formula & symmetry & method & theoretical bandgap [eV] \\
\hline
SrAg2S2 & I41/amd & MN12-SX & 3.16 \\
In$_{2}$Ga$_{2}$PAs$_{3}$ & Cmm2 & LDA & 0.00 \\